Computed values

r2SCAN+rVV10 run on K3GdAs2S8 (C2/c), (110) facet, outermost layer K, subsurface As finished: moment within spheres of topmost atoms (Gd) = 6.96 μB
r²SCAN run on Sr4Ca3Sn3N2 (Cmmm), (010) facet, outermost layer Sr, subsurface Sn finished: work function = 2.1 eV
DD-RSH-CAM run on SrMg3TiN4 (I41/a), Al substituting for Mg, 16f site, fractional coordinates 0.02, 0.41, 0.06 finished: transition level above valence band (+1/0) = 3.63 eV, transition level below conduction band (+1/0) = 0.44 eV, transition level above valence band (0/-1) = 3.84 eV, transition level below conduction band (0/-1) = 0.23 eV
r²SCAN run on NiPt (C2/m), (100) facet, outermost layer Ni, subsurface Pt finished: outer atoms move out from slab middle (Ni) = -0.05 Å